The Bi-C pair (BiGe–CGe) in diamond-cubic Ge (#227) (at the measured lattice, charge +1, atom: Bi with 1 C at 2.39 Å and 3 Ge at 2.73 Å, part of the defect) was studied in HSE06 ΔSCF on r2SCAN geometries (remark: such values missed their lab check, which had only other elements; one k-point can split like atoms by about 0.3 eV; the frozen core may make Bi's shifts too large), where its core-level Bi 4f binding-energy shift (relative to Bi on Ge's site at charge +1) equals 0.24 eV.